formula  case  method  remark  result
TiO2 in its rutile form  P42/mnm structure, constrained to the IrO2 lattice in the (001) film plane  HSE06 on r2SCAN+rVV10 geometries  not checked against measurements  theoretical band gap 3.47 eV
P21/c monoclinic ZrO2 with 3.12% Y and 3.12% Sc cation-site substitution and 1.56% compensating O-site vacancies  unstressed, disorder represented by a single Zr30YScO63 quasirandom cell  r2SCAN+rVV10  not checked against measurements  theoretical band gap (counting any defect levels) 3.97 eV
Be-doped rocksalt AlN with 12.5% cation substitution and charge-compensating vacancies on 4.17% of the nitrogen sites  unstressed, disorder represented by a single Al42Be6N46 quasirandom cell  DFT (PBEsol)  the same calculation in HSE06 missed its lab check  theoretical band gap (counting any defect levels) 1.43 eV
P42/nmc tetragonal Hf0.5Zr0.5O2, La on 6.25% of cation sites, compensating O vacancies on 1.56% of O sites  epitaxially strained to the (111) plane of the polar phase at -3% biaxial strain, in its own lowest-energy orientation, single Hf15Zr15La2O63 SQS  r2SCAN meta-GGA  not checked against measurements; the tetragonal cell is distorted, and is tetragonal only on average  theoretical band gap (counting any defect levels) 4.53 eV
polar Pca2₁ orthorhombic Hf0.5Zr0.5O2  zero stress, single Hf16Zr16O64 SQS, lowest-energy unconstrained switching path found, 32 f.u. reversed  HSE06 on r2SCAN+rVV10 geometries  -  theoretical band gap (at the transition state) 5.73 eV
monoclinic ZrO2 (P21/c) alloyed with Ti at 6.25% of the metal sites  unstressed, disorder represented by a single Zr30Ti2O64 quasirandom cell  HSE06 on r2SCAN+rVV10 geometries  not checked against measurements  theoretical band gap (counting any defect levels) 4.65 eV
cubic rocksalt (B1) ZnO with 4.17% calcium substitution on the cation sublattice  unstressed, disorder represented by a single Zn46Ca2O48 quasirandom cell  DFT (PBEsol)  the same calculation in HSE06 missed its lab check  theoretical band gap (counting any defect levels) 1.00 eV
wurtzite AlN doped with 29.2% Sc on the cation sites  unstressed, disorder represented by a single Al34Sc14N48 quasirandom cell  HSE06 on r2SCAN+rVV10 geometries  this method missed its lab check  theoretical band gap (counting any defect levels) 4.66 eV